{"compound": "NiZnP", "space_group": "I4/mmm", "method": "PBEsol", "mean atomic volume [Å³/atom]": 12.8}
{"compound": "RhLaAsF", "space_group": "P4/nmm", "method": "PET-MAD-S 1.6 (machine-learned potential)", "enthalpy of formation [eV per atom]": -2.24}